Computed values

r²SCAN-D4//ωB97X-D3(BJ) predicts that the gas-phase ion-pair formation e⁻ + Si(SiMe3)Cl3 → Si(SiMe3)Cl2⁺ + Cl⁻ + e⁻ (remark: not checked against measurements) has a 0 K thermochemical threshold energy of 7.77 eV.
DLPNO-CCSD(T)/CBS//B3LYP-D4 plus ωB97M-V/SMD solvation gives Si–Br bond cleavage in SiH3-Br by HF in aqueous solution (plus 3 explicit H2O, etchant conc. 1 M, proceeding associatively) (remark: this method missed its lab check; the change with temperature is unreliable) a log10 of the reaction rate per bond in 1/s from the Eyring equation at 80 °C with 1 M etchant of 6.9.
ωB97M-V/C-PCM//B3LYP-D4 predicts that Si-Si bond cleavage in SiH2(OH)-SiH(SiH3)2 (a cluster model of silicon) by HF2⁻ in aqueous solution (plus 3 explicit H2O, etchant conc. 1 M, proceeding associatively) (remark: this method missed its lab check) has a ΔG_PC relative to isolated reactants (T = 25 °C) of -99.3 kJ/mol.
r²SCAN+rVV10 predicts that bis(cyclopentadienyl)cobalt adsorbed on amorphous SiO2 with 4.1 OH per nm² (1.45 nm² cell) (remark: one patch of a glass that a learned potential made; the slab has a lower form) has a closest C···H contact, C of the molecule to H of the surface of 2.17 Å and a Bader net charge of the adsorbate of 0.06 e.
HSE06 + Boltzmann transport with a constant mean free path gives Zr3Al2 [P42/mnm, No. 136] (geometry optimized at the r²SCAN level) (remark: the same calculation in r2SCAN missed its lab check; so anisotropic that a polycrystal's value can lie far from the mean) an apparent Hall density at T = 295 K based on the magnitude of the average R_H of 2.09 ×10²² cm⁻³ and a Hall mobility at 295 K normalized to a 1 nm mean free path of 1.73 cm²/Vs.
rev-vdW-DF2 predicts that CH3C(C)(CH2)NH2(ads) on Co(0001) has a closest C(ads)–Co(surf) contact of 1.85 Å, a closest N(ads)–Co(surf) contact of 2.12 Å, a largest C-C bond length inside the adsorbate of 1.57 Å and a C–N bond distance in the adsorbate of 1.50 Å.
PBE0-D3(BJ)//ωB97X-D3(BJ) predicts that ion-pair production in the gas phase (e + IrF3(NH2) → NH2⁺ + IrF3⁻ + e) (remark: not checked against measurements; a ground state's spin is unsure) has a 0 K thermochemical threshold energy of 11.45 eV.
transition-state theory on ωB97M-V//r²SCAN+rVV10 with a CCSD(T) cluster correction predicts that the reaction Cl* + H* → HCl(g) (recombinative desorption; both atoms leave one Ge atom) with both atoms from the first of two neighbouring top atoms that aren't dimerised (GeH-Cl and GeH-H) on otherwise H-covered Si(001)-2×1, with its top three layers of Ge (in-plane supercell area 2.36 nm²) (remark: r2SCAN+rVV10 missed its lab check on barriers) has a log10 of the rate constant in s⁻¹ at 400 °C of -1.4, a log10 of the rate constant in s⁻¹ at 600 °C of 2.1, a log10 of the rate constant in s⁻¹ at 800 °C of 4.3 and a log10 of the rate constant in s⁻¹ at 1000 °C of 5.8.
ωB97M-V//ωB97X-D3(BJ) predicts that the gas-phase dissociative ionization e⁻ + CuCl(SMe2) → CuCl + Me2S⁺ + 2 e⁻ (remark: not checked against measurements) has a 0 K thermochemical threshold energy of 10.27 eV.
r²SCAN+rVV10 predicts that the reaction O-H* + HfCl4 → O-HfCl3* + HCl at a full inhibitor layer of butanethiol (bound by BuSH + OH* → C4H9S* + H2O; 3.0 per nm²) on hydroxylated monoclinic ZrO2(-111) with 4.5 bridging OH nm⁻² (in-plane cell area 1.33 nm²) (remark: not checked against measurements; from a constrained structure, not a true saddle; the products lie above the transition state) has a ΔE_TS (vs. separated reactants) of -1.39 eV and an inhibitor-induced shift in transition-state energy (inhibited minus uninhibited surface, each at its best site) of 0.98 eV.
r²SCAN with HSE06 band edges gives S substituting for N in orthorhombic Ta3N5 (Wyckoff position 8f, coordinated by 3 Ta at 2.01 Å on average, μ_S − μ_S(element) = -0.98 eV and μ_N − μ_N(element) = -1.02 eV) (remark: not converged with the cell's size; not checked against measurements) an E_form at the VBM (q = +1) of -0.47 eV and a formation energy for E_F in the middle of the band gap of 0.67 eV.
LAK on r²SCAN geometries predicts that a Ga atom (neighbours O at 1.86, 1.88 and 1.88 Å; H at 1.57 Å; nearest metal Zn at 2.96 Å; 1.57 Å from the defect) at an O vacancy holding one H (charge 0; as H on metal; the missing O was bonded to 2 Ga and 2 Zn; nearest metals Ga at 1.7 Å, Zn at 2.5 Å, Ga at 2.9 Å, In at 3.3 Å and Zn at 3.5 Å) in amorphous InGaZnO4 of low density (5.24 g/cm³) (remark: not checked against measurements; a learned potential made the glass; the isotropic part lacks core polarization; this form is never the stable one in HSE06) has an isotropic ⁶⁹Ga hyperfine interaction A_iso of 65.1 MHz, a smallest-magnitude ⁶⁹Ga A-tensor principal value of 61.4 MHz, a principal ⁶⁹Ga HFCC (middle in magnitude) of 61.6 MHz and a principal ⁶⁹Ga hyperfine coupling constant of largest magnitude of 72.3 MHz.